When a Zn atom (with a share of the trapped electrons; neighbours O at 1.96, 2.00 and 2.18 Å; nearest metal Zn at 2.55 Å; 4.4 Å from the defect) at an O vacancy holding one H (charge -1; as H on metal; the missing O was bonded to 1 In, 2 Ga and 1 Zn; nearest metals Ga at 1.8 Å, Ga at 2.1 Å, In at 2.3 Å, Zn at 2.4 Å and In at 3.7 Å) in amorphous InGaZnO4 is calculated with LAK on r2SCAN geometries (remark: such values missed their lab check; a learned potential made the glass; metals trap two of the electrons, and in HSE06 such forms are almost never as stable as charge +1), the QCC C_Q for Zn-67 is -19.5 MHz and the quadrupolar asymmetry parameter η_Q is 0.65.